DFT results

With HSE06-D3(BJ)//r2SCAN+rVV10, we obtain for the reaction Ru(tmm)(CO)3 → RuC7H6O3* (in which its C bonds to the surface's O; Ru(tmm)(CO)3 = tricarbonyl(trimethylenemethane)ruthenium) on amorphous HfO$_{2}$ with no terminating surface groups (1.19 nm² periodic slab model) (remark: r2SCAN+rVV10 missed its lab check on barriers; one patch of a glass that a learned potential made; the adsorbed molecule has a nearly broken bond) an activation barrier from the adsorbed state of 0.42 eV.